Simulation summary

crystal & symmetry & system & functional & cell volume per atom [Å^3/atom] \\
\hline
Zn2STe & R3m & - & PBE & 25.0 \\
B2 WMo & - & - & PBE & 16.0 \\
In2GaAlS6 & P-6m2 & at 1 GPa & MACE-MPA-0 (machine-learned potential) & 21.0 \\
HfTa3C4 & Pm-3m & +1% biaxial strain in the (111) plane & PBE & 11.6 \\